DFT results

With DFT (PBEsol), we obtain for Fe$_{2}$La$_{3}$O$_{7}$ [I4/mmm] (remark: doubtful) a heat of formation of -2.6 eV atom⁻¹.

With DFT (LDA), we obtain for Mg$_{3}$S$_{2}$Te [P6$_{3}$mc] (remark: doubtful: it includes the strain energy of another functional's geometry) a heat of formation of -1.2 eV atom⁻¹.

Calculations on GaCr$_{6}$P [Pm$\bar{3}$] with hybrid DFT (HSE06) yield a heat of formation of 0.6 eV atom⁻¹.

With DFT (PBEsol), we obtain for Hg$_{2}$RbCsSbP [P$\bar{3}$m1] a heat of formation of -0.3 eV atom⁻¹.

Calculations on PdSe [Fm-3m] with rVV10 yield a heat of formation of -0.2 eV atom⁻¹.

With DFT (r2SCAN), we obtain for C10H10AuN2Te8 [P-1, No. 2] (remark: doubtful: it includes the strain energy of another functional's geometry) a heat of formation of 0.2 eV atom⁻¹.

Calculations on Al$_{3}$Ti$_{9}$CN$_{2}$ [P$\bar{3}$m1] with hybrid DFT (HSE06) yield a heat of formation of -0.9 eV atom⁻¹.

Calculations on AlGa$_{3}$SbAs$_{3}$ [P3m1] with WC (remark: doubtful: it includes the strain energy of another functional's geometry) yield a heat of formation of -0.3 eV atom⁻¹.

Calculations on AlPt$_{4}$Nb$_{2}$Ti [R$\bar{3}$m] with hybrid DFT (HSE06) yield a heat of formation of -0.8 eV atom⁻¹.

With hybrid DFT (HSE06), we obtain for BaCdO2 [P4/mmm] a heat of formation of -1.6 eV atom⁻¹.

Calculations on zirconium monosulfide [P6$_{3}$mc] with DFT (r2SCAN) yield a heat of formation of -1.3 eV atom⁻¹.

With DFT (PBEsol), we obtain for Pt$_{2}$Co$_{3}$Si$_{5}$ [P4/mmm] a heat of formation of -0.4 eV atom⁻¹.

Calculations on AuSrO$_{2}$ [C2/m] with SCAN (remark: doubtful: it includes the strain energy of another functional's geometry) yield a heat of formation of -1.8 eV atom⁻¹.

With rev-vdW-DF2, we obtain for VTa$_{2}$S$_{2}$Se$_{4}$ [P3m1] a heat of formation of -0.8 eV atom⁻¹.

With optPBE-vdW, we obtain for Ga$_{3}$In$_{4}$P$_{5}$Sb$_{2}$ [R3m] (remark: doubtful: it includes the strain energy of another functional's geometry) a heat of formation of 0.0 eV atom⁻¹.

With DFT (LDA), we obtain for PdMg$_{2}$O$_{3}$ [Immm] (remark: doubtful: it includes the strain energy of another functional's geometry) a heat of formation of -2.2 eV atom⁻¹.

Calculations on Sc$_{5}$SiTe$_{4}$ [I4/m] with PET-OMat-S (machine-learned potential) yield a heat of formation of -1.1 eV atom⁻¹.

With rev-vdW-DF2, we obtain for carbon dioxide [Cmce] a heat of formation of -1.4 eV atom⁻¹.

Calculations on Sn$_{3}$HgTeSe$_{3}$ [Amm2] with MS-PBEl (remark: doubtful: it includes the strain energy of another functional's geometry) yield a heat of formation of -0.3 eV atom⁻¹.

With DFT (PBEsol), we obtain for CdGePSb [I2$_{1}$2$_{1}$2$_{1}$] a heat of formation of 0.0 eV atom⁻¹.

Calculations on Au$_{7}$Si [Fm$\bar{3}$m] with TM (remark: doubtful: it includes the strain energy of another functional's geometry) yield a heat of formation of 0.1 eV atom⁻¹.

Calculations on TaZr$_{2}$HfSe$_{8}$ [P2/m] with DFT (LDA) (remark: doubtful: it includes the strain energy of another functional's geometry) yield a heat of formation of -1.2 eV atom⁻¹.

With PBEsol+D3, we obtain for NaSeO$_{2}$F [P2$_{1}$/m] (remark: doubtful: it includes the strain energy of another functional's geometry) a heat of formation of -1.5 eV atom⁻¹.

With DFT (r2SCAN), we obtain for NiZr$_{3}$Hf$_{3}$Sb$_{2}$ [P$\bar{6}$2m] a heat of formation of -0.7 eV atom⁻¹.

With rSCAN, we obtain for CuHgBeS$_{3}$ [Imm2] (remark: doubtful: it includes the strain energy of another functional's geometry) a heat of formation of -0.5 eV atom⁻¹.

With DFT (r2SCAN), we obtain for NbTaLa$_{2}$O$_{8}$ [C2] a heat of formation of -3.5 eV atom⁻¹.

With DFT (PBEsol), we obtain for GaIn$_{5}$Co$_{8}$Cr$_{2}$ [I4/mmm] a heat of formation of 0.1 eV atom⁻¹.

Calculations on AlIr$_{6}$Y$_{2}$ [C2/m] with DFT (PBEsol) yield a heat of formation of -0.6 eV atom⁻¹.

With DFT (LDA), we obtain for Ga$_{2}$In$_{3}$Sb$_{5}$ [I$\bar{4}$m2] (remark: doubtful: it includes the strain energy of another functional's geometry) a heat of formation of -0.1 eV atom⁻¹.

Calculations on C$_{16}$H$_{12}$N$_{8}$O$_{2}$ [P$\bar{1}$] with r2SCAN+D3(BJ) yield a heat of formation of 0.0 eV atom⁻¹.

With hybrid DFT (HSE06), we obtain for Cu$_{2}$Au$_{8}$Mn [C2/m] (remark: doubtful: it includes the strain energy of another functional's geometry) a heat of formation of -0.1 eV atom⁻¹.

With PET-MAD-S 1.6 (machine-learned potential), we obtain for Cd$_{5}$Hg$_{3}$S$_{7}$Se [P3m1] a heat of formation of -0.6 eV atom⁻¹.